First-principles data

[PBEsol] zinc-blende BeSe, biaxial ε∥ = -0.5%, (001) plane: mean atomic volume = 17 Å³/atom